DFT (PBEsol) predicts that ZnMg<sub>4</sub>Se<sub>5</sub> (R3m) has a static dielectric constant ε<sub>0</sub> of 8.
vdW-DF3-opt1 predicts that AlCuNi (Cmcm) (+2.4% biaxial strain in the (010) plane, other dimensions held) has a density of states N(E) averaged over approximately E<sub>F</sub> ± 0.2 eV of 0.307 states/eV per atom, a strain energy of 13.50 meV/atom and an avg. in-plane stress (+ = tension) of 8.132 GPa.
rev-vdW-DF2 gives PbBaI (R-3m) a G<sub>H</sub> of 7.68 GPa, an isotropic Young's modulus in the Voigt–Reuss–Hill (VRH) scheme of 20.01 GPa, an elastic modulus C<sub>11</sub> of 32.49 GPa, an elastic modulus C<sub>12</sub> of 16.50 GPa, an elastic modulus C<sub>13</sub> of 11.68 GPa and an elastic modulus C<sub>33</sub> of 17.68 GPa.
PET-OMAD-S (machine-learned potential) predicts that Ag<sub>3</sub>Pt (P4/mmm) has a compression modulus of 142 GPa.